crystal & space group & case & theory & result \\
\hline
BBeCo & Cc & - & r²SCAN & net magnetization 0.0 Bohr magnetons per atom \\
MoCu3 & P3 & - & r²SCAN & formation energy from the elements 0.0 eV per atom \\
AgAu$_{2}$P$_{5}$Ti & P2$_{1}$/m & - & r2SCAN+rVV10 & average volume per atom 20 Å^3/atom \\
Fe$_{5}$O$_{11}$OsSr & P6$_{3}$mc & transition: Curie & HSE06 fit to orders, Monte Carlo & HSE06 Curie temperature by total-energy mapping 593 K \\